Simulation summary

| compound | space group | functional | V/N [A^3/atom] |
|---|---|---|---|
| Ir2NiPt2 | No. 166 | DFT (PBEsol) | 13.8 |